r2SCAN run on B3 AlP, interstitial H (Hᵢ), in the q = -1 charge state finished: smallest eigenvalue of the on-site force-constant matrix of H = 2.4 eV/Å², intermediate principal value of the onsite force-constant tensor Φii of the hydrogen atom = 3.2 eV/Å², H self-force constant along the stiffest principal axis = 3.8 eV/Å²